First-principles data

According to r²SCAN, UNb3 in R-3m has a volumetric mass density of 11.51 g cm⁻³, an E_hull (compound itself excluded from the hull) of 6 meV/atom, a cohesive energy (E_coh) of 6.19 eV per atom and a N(E_F) of 1.38 per eV per atom.
At the r²SCAN level, RuRe2O6 in P321 shows a shear elastic modulus of 149 GPa and a Young's modulus of 380 GPa.
According to GGA-PBEsol, platinum hafnium nitride (PtHf4N3) in P63/mmc has a volumetric mass density of 15.02 g cm⁻³, an E_hull (compound itself excluded from the hull) of 112 meV/atom and a N(E_F) of 0.32 per eV per atom.
According to r2SCAN+U, copper nickel oxide (CuNi2O3) in C2/m has an average volume per atom of 9.4 Å^3/atom.
According to r2SCAN+rVV10, strontium tantalum phosphide (Sr2TaP2) in Pnma has an average volume per atom of 25.8 Å^3/atom.
According to r²SCAN, strontium zinc oxide (SrZn3O4) in Pmn21 has a formation energy per atom of -1.94 eV per atom.
At the r2SCAN+rVV10 level, bismuth copper indium telluride (BiCu2InTe4) in C2/m shows a formation energy per atom of -0.23 eV per atom.
At the r²SCAN level, In3C2F in Pm shows an average volume per atom of 19.4 Å^3/atom.
At the r²SCAN level, PdGeO4 in P2/m shows a volumetric mass density of 6.75 g cm⁻³ and a cohesive energy (E_coh) of 4.29 eV per atom.
According to r2SCAN+rVV10, copper zinc sulfide (Cu2Zn3S4) in P41212 has an average volume per atom of 17.8 Å^3/atom.
According to r²SCAN, MnPdGe2 in Cmc21 (remark: the magnetic order is undecided) has a magnetization M of 0.93 μ_B/atom.
According to r2SCAN+rVV10, lanthanum copper antimonide (LaCu3Sb2) in P21/m has a volumetric mass density of 7.81 g cm⁻³, an E_hull (compound itself excluded from the hull) of 63 meV/atom, a cohesive energy (E_coh) of 4.20 eV per atom and a N(E_F) of 0.31 per eV per atom.
At the HSE level, TlIn3Al4Se8 in P-1 shows a theoretical energy band gap of 0.00 eV.
According to r2SCAN+U, Sr5Fe3F19 in Cc (remark: the magnetic order is undecided) has a magnetization M of 0.00 μ_B/atom.
At the r²SCAN level, mercury vanadium telluride (HgVTe2) in P63/mmc shows an average volume per atom of 28.5 Å^3/atom.
At the r²SCAN level, Tc in Im-3m shows a magnetization M of 0.00 μ_B/atom.